crystal; system; functional; remark; result
Ti(CH3CH(CH2)CH3)Br3* → TiBr3* + CH3CH(CH2)CH3* on the Al-terminated γ-TiAl(110) surface; -; optB88-vdW//rev-vdW-DF2; this method puts whole depositions too far uphill; ΔrE for separately adsorbed species 0.20 eV
hydroxylated m-HfO2(-111) (2.3 terminal OH/nm², 2.3 bridging OH/nm², 2.3 H2O/nm²); etch step *Hf + *OH + HF(g) + HF(g) → *Hf-F + HF(g) + H2O(g) (HF turning OH into H2O, with a second HF as the proton's relay), 1.31 nm² supercell; r2SCAN+rVV10; not checked against measurements; "reaction energy ΔE = E(separated products) − E(separated reactants) -0.26 eV; E_rxn at the best site found, isolated reactants to isolated products -0.50 eV"